We ran r2SCAN on PtNiCuAl3 [P3m1] and found that its density of states within about 0.4 eV of the Fermi level is 0.259 states/eV per atom.

When Cu substituting for Zn in Y3Zn [P4/mmm] (1 in 8) is calculated with HISS, the density of states within about 0.4 eV of the Fermi level is 0.910 states/eV per atom.

When an Al atom occupying a vanadium lattice site in inverse trirutile WV2O6 (1 in 8) is calculated with r2SCAN, the density of states within about 0.4 eV of the Fermi level is 0.301 states/eV per atom, the spin polarisation near the Fermi level is 98.45 %, the net spin moment of the cell is 14 μB and the largest spin moment on one atom is 1.574 μB.

When a neutral Ge vacancy (site 6 of 7) in Ge7Si4C [Cm] (36-atom cell) is calculated with HSE12s, the density of states within about 0.4 eV of the Fermi level is 0.172 states/eV per atom.

We ran vdW-DF3-opt2 on Zr4Ru7Ge6 [Im-3m] and found that its density of states within about 0.4 eV of the Fermi level is 0.601 states/eV per atom.

We ran r2SCAN on Ba2Fe3CuGa10 [Cm] and found that its density of states within about 0.4 eV of the Fermi level is 0.467 states/eV per atom, its spin polarisation near the Fermi level is -36.87 % and its largest spin moment on one atom is 2.219 μB.

When rhombohedral PuGa3 is calculated with LDA, the density of states within about 0.4 eV of the Fermi level is 1.294 states/eV per atom and the largest spin moment on one atom is 4.819 μB.

We ran PBEsol on an As atom occupying a Ta lattice site in TiAl3-type TaPd3 (1 in 9) and found that its density of states within about 0.4 eV of the Fermi level is 0.414 states/eV per atom.

When AlB2-type ScZn2 is calculated with PBEsol, the density of states within about 0.4 eV of the Fermi level is 0.685 states/eV per atom.

When a Co atom occupying a Cu lattice site in MoCuAl4 [P4/mmm] (1 in 4) is calculated with r2SCAN, the density of states within about 0.4 eV of the Fermi level is 0.520 states/eV per atom.

When Mg5Ag2Zn [Pbam] is calculated with HISS, the density of states within about 0.4 eV of the Fermi level is 0.243 states/eV per atom.

We ran r2SCAN on Sr2AuIn6 [P-3] and found that its density of states within about 0.4 eV of the Fermi level is 0.447 states/eV per atom.

We ran SOGGA on an Al atom occupying a Si lattice site in Mn2FeSi [I4/mmm] (1 in 8) (remark: doubtful) and found that its density of states within about 0.4 eV of the Fermi level is 0.948 states/eV per atom, its spin polarisation near the Fermi level is 74.64 %, its net spin moment of the cell is 15.07 μB and its largest spin moment on one atom is 2.401 μB.

When Zn substituting for Ga in ScIrGa [Pnma] (1 in 8) is calculated with HSE06, the density of states within about 0.4 eV of the Fermi level is 0.426 states/eV per atom.

When a neutral C vacancy (next to 2 Ti, 3 V and 1 Zr) in ZrTi2V3C6 [P-1] (24-atom cell) is calculated with r2SCAN+SOC, the density of states within about 0.4 eV of the Fermi level is 0.403 states/eV per atom.

We ran PBEsol on a vanadium atom occupying a Zr lattice site in ZrSi2 [C2/c] (1 in 10) and found that its density of states within about 0.4 eV of the Fermi level is 0.332 states/eV per atom.